Calculated properties

Compound	Space group	System	Functional	Calculated band-gap energy [eV]
YScAlN3	Imm2	+2.4% biaxial strain in the (001) plane	GGA-PBEsol	0.47